GaNiHf in P-62m, O_i by r2SCAN meta-GGA → O–host binding energy for a single guest atom 3.78 eV, relaxation volume of one O interstitial 7.4 Å³, change in total cell magnetisation on addition of one oxygen atom 0.00 Bohr magnetons
Zr6N in P-31m, interstitial O by r2SCAN meta-GGA → O–host binding energy for a single guest atom 6.23 eV, relaxation volume of one O interstitial 0.8 Å³, change in total cell magnetisation on addition of one oxygen atom 0.00 Bohr magnetons
Zn3Rh4Ta in P4/mmm, O_i by r2SCAN meta-GGA → O–host binding energy for a single guest atom -0.16 eV, relaxation volume of one O interstitial 10.3 Å³, change in total cell magnetisation on addition of one oxygen atom 0.00 Bohr magnetons
Nb2Ta4C5 in C2/m, O_i by DFT-LDA → O–host binding energy for a single guest atom 3.08 eV, relaxation volume of one O interstitial 2.3 Å³, change in total cell magnetisation on addition of one oxygen atom 0.00 Bohr magnetons
MgGa2GeN4 in I-42m, interstitial O by r2SCAN meta-GGA → O–host binding energy for a single guest atom -1.07 eV, relaxation volume of one O interstitial 10.6 Å³, change in total cell magnetisation on addition of one oxygen atom 0.00 Bohr magnetons
Sc5SiS4 in I4/m, O_i by r2SCAN meta-GGA → O–host binding energy for a single guest atom 2.97 eV, relaxation volume of one O interstitial 14.5 Å³, change in total cell magnetisation on addition of one oxygen atom 0.00 Bohr magnetons
MoSc3N4 in P2/c, O_i by r2SCAN meta-GGA → O–host binding energy for a single guest atom -1.11 eV, relaxation volume of one O interstitial 11.5 Å³, change in total cell magnetisation on addition of one oxygen atom 0.00 Bohr magnetons
Co10FeB3 in Fm-3m, O_i by r2SCAN meta-GGA → O–host binding energy for a single guest atom 0.81 eV, relaxation volume of one O interstitial 7.1 Å³, change in total cell magnetisation on addition of one oxygen atom -0.31 Bohr magnetons